Relaxed structures from a DFT study of a free-standing (112) film of 8 cation layers cut from tetragonal (P42/nmc) HfO2; indexed on a 3.6 × 3.6 × 5.2 Å cell, with 1 HF taken up on each face per 36 Å² cell

They can include metastable forms, forms that only their symmetry keeps from distorting, and reference structures, such as a clean host or a free molecule. Many lattices were held, and may come from another functional. Learned potentials proposed many of the starting structures, and made any amorphous part.

A film (2 F, 2 H, 16 Hf and 32 O atoms), relaxed in r2SCAN+rVV10:
52
Lattice="5.0421 0 0 0 7.2123 0 0 0 30.6" pbc="T T F"
H 1.797 1.788 7.007
F 2.125 3.643 7.197
O 1.802 0.957 7.496
O 3.962 5.751 8.724
Hf 2.749 0.252 9.014
Hf 2.743 4.107 8.963
O 1.549 5.809 9.097
O 3.707 2.213 9.17
O 1.283 3.632 10.341
Hf 0.129 5.748 10.455
O 1.407 0.682 10.636
O 3.958 0.163 10.812
Hf 4.917 2.169 10.816
O 3.832 4.212 10.898
O 3.537 2.128 12.32
O 1.064 5.62 12.269
Hf 2.435 0.413 12.504
Hf 2.466 4.019 12.523
O 1.054 2.428 12.656
O 3.451 5.915 12.911
O 1.1 0.297 14.074
O 3.741 3.831 14.155
Hf 4.971 5.843 14.244
Hf 5.018 2.215 14.402
O 3.658 0.671 14.461
O 1.235 4.235 14.471
O 1.283 2.093 15.992
Hf 2.556 4.134 16.038
O 3.885 5.698 16
Hf 2.613 0.502 16.219
O 3.826 2.525 16.301
O 1.386 6.071 16.317
O 4.121 0.446 17.555
O 1.479 3.953 17.778
Hf 0.073 2.332 17.932
Hf 0.107 5.942 17.942
O 4.049 4.224 18.135
O 1.457 0.68 18.18
O 3.718 2.156 19.552
Hf 2.659 4.166 19.621
O 3.598 6.196 19.625
O 1.104 5.633 19.846
Hf 2.393 0.622 19.991
O 1.224 2.687 20.037
O 3.861 4.163 21.276
O 0.979 0.519 21.354
Hf 4.776 6.118 21.417
Hf 4.852 2.253 21.498
O 3.604 0.58 21.721
O 0.596 2.84 23.138
F 0.439 5.551 23.124
H 0.631 3.688 23.593

A film (2 F, 2 H, 16 Hf and 32 O atoms), relaxed in r2SCAN+rVV10:
52
Lattice="5.0421 0 0 0 7.2123 0 0 0 30.4" pbc="T T F"
H 3.275 5.397 6.983
F 2.934 0.035 7.166
O 3.269 4.567 7.473
O 1.099 2.144 8.69
Hf 2.316 0.498 8.931
Hf 2.312 3.858 8.983
O 3.511 2.2 9.065
O 1.35 5.817 9.134
O 3.775 0.021 10.308
Hf 4.932 2.139 10.421
O 3.651 4.287 10.606
O 1.1 3.768 10.778
Hf 0.144 5.774 10.782
O 1.226 0.602 10.864
O 3.994 2.012 12.232
O 1.524 5.732 12.284
Hf 2.591 0.409 12.495
Hf 2.625 4.019 12.472
O 4.004 6.03 12.628
O 1.608 2.305 12.869
O 1.307 0.221 14.121
O 3.943 3.893 14.056
Hf 0.091 2.236 14.195
O 3.809 0.646 14.445
O 1.386 4.272 14.428
Hf 0.029 5.819 14.377
O 3.749 5.707 15.947
Hf 2.487 0.534 16.015
O 1.129 2.08 15.964
Hf 2.424 4.117 16.197
O 3.613 2.459 16.337
O 1.208 6.131 16.271
O 0.906 4.047 17.523
O 3.552 0.321 17.765
Hf 4.932 2.333 17.921
Hf 4.967 5.943 17.897
O 0.99 0.62 18.108
O 3.563 4.342 18.16
O 1.287 5.751 19.528
Hf 2.37 0.578 19.61
O 1.414 2.585 19.614
O 3.905 2.065 19.787
Hf 2.625 4.214 19.972
O 3.78 6.331 20.088
O 1.164 0.536 21.257
O 4.045 4.152 21.328
Hf 0.203 2.496 21.41
Hf 0.198 5.854 21.462
O 1.415 4.209 21.702
O 4.295 1.788 22.926
F 4.629 6.317 23.231
H 4.293 0.958 23.417

A film (2 F, 2 H, 16 Hf and 32 O atoms), relaxed in r2SCAN+rVV10:
52
Lattice="5.0421 0 0 0 7.2123 0 0 0 30.1" pbc="T T F"
F 2.055 3.417 7.011
H 0.761 1.891 7.749
O 0.785 1.242 8.464
O 3.75 5.773 8.537
Hf 2.509 4.116 8.772
O 1.315 5.807 8.778
Hf 2.551 0.192 9.033
O 3.332 2.157 9.173
O 0.761 3.651 9.796
Hf 5.033 5.611 10.282
Hf 5.006 1.932 10.427
O 3.793 0.074 10.69
O 1.276 0.279 10.696
O 3.324 4.446 10.705
O 3.78 2.22 12.121
O 0.74 5.103 12.141
O 1.252 2.371 12.253
Hf 2.513 0.543 12.423
Hf 2.525 4.021 12.518
O 3.226 5.953 13.025
O 0.693 0.237 13.459
Hf 0.004 2.175 13.955
Hf 0.008 5.645 14.076
O 3.786 3.834 14.233
O 3.21 1.129 14.316
O 1.267 3.954 14.354
O 3.788 5.998 15.745
O 0.689 1.61 15.783
O 1.265 6.118 15.867
Hf 2.53 4.307 16.023
Hf 2.526 0.564 16.145
O 3.214 2.503 16.641
O 0.706 3.998 17.076
Hf 0.004 5.931 17.582
Hf 5.035 2.196 17.676
O 3.774 0.369 17.847
O 1.26 0.519 17.978
O 3.262 4.849 17.958
O 3.797 2.46 19.403
O 1.272 2.665 19.409
O 0.805 5.507 19.394
Hf 2.486 0.806 19.672
Hf 2.513 4.34 19.818
O 3.283 6.301 20.305
O 0.814 0.582 20.93
Hf 0.031 2.547 21.066
O 3.837 4.145 21.322
Hf 5.032 5.836 21.328
O 3.308 1.497 21.634
O 1.23 4.178 21.56
H 3.283 0.848 22.35
F 4.572 6.532 23.089
